Simulation summary

EAM (force field) run on FeCo3 (Pmmm), +1% uniaxial strain along [010] finished: strain energy E_s = 0.222 meV per atom, uniaxial tensile stress (negative in compression) = 0.760 GPa
EAM (force field) run on rhombohedral PdCo5 (R32, #155), -1% [1-100] uniaxial strain finished: strain energy E_s = 0.558 meV per atom, uniaxial tensile stress (negative in compression) = -1.543 GPa
LDA run on Ge9Si (R3m), +0.75% shear strain between [1-100] and [0001] finished: strain energy E_s = 0.172 meV per atom, σ_shear = 0.331 GPa
r2SCAN run on monoclinic BST50 (Cm, #8), +3% biaxial strain parallel to (001) finished: strain energy E_s = 9.631 meV per atom, average in-plane stress (tensile positive) = 4.129 GPa